Calculations on monoclinic CsSb3F10 [C2/m, no. 12] with r2SCAN+rVV10 yield a share of Sb s in the valence edge of 42 %.